Simulation summary

| Crystal | Symmetry | Case | Method | Remark | Result |
|---|---|---|---|---|---|
| Zr2WTi2C5 | R3m, No. 160 | neutral vacant C site (next to 3 Ti and 3 Zr), supercell size: 40 atoms | r2SCAN | - | density of states within about 0.4 eV of the Fermi energy 0.288 states/eV per atom |
| Hf4O | Pm-3m, No. 221 | - | r2SCAN+D3(BJ)+SOC | - | density of states within about 0.4 eV of the Fermi energy 0.672 states/eV per atom |
| La2AgGa2 | C2/m | neutral B interstitial, 30-atom cell | HSE06 | - | density of states within about 0.4 eV of the Fermi energy 0.525 states/eV per atom |
| Sn2Si3 | Cm | neutral Si vacancy (site 2 of 6), 30-atom cell | HSE06 | doubtful: a label or description may not fit the structure that was computed | density of states within about 0.4 eV of the Fermi energy 0.128 states/eV per atom |
| La8P3NS3 | R-3m, No. 166 | Te on the S site, 1/6 substitution | PBEsol | - | density of states within about 0.4 eV of the Fermi energy 0.614 states/eV per atom |
| CaRhAl5 | P4/mmm | - | rev-vdW-DF2 | - | density of states within about 0.4 eV of the Fermi energy 0.349 states/eV per atom |
| Mn2CoGe | F-43m, No. 216 | Rh on the Ge site, 1/8 substitution | r2SCAN+rVV10 | - | density of states within about 0.4 eV of the Fermi energy 0.477 states/eV per atom; spin polarization P close to the Fermi level -5.87 %; net magnetic moment of the simulation cell (spin only) 67.09 μ_B; largest atomic spin magnetic moment 3.660 μ_B |
| Ca2Ni4ZnP3 | P-4m2, No. 115 | neutral vacant Ca site, supercell size: 30 atoms | rev-vdW-DF2 | - | density of states within about 0.4 eV of the Fermi energy 0.539 states/eV per atom |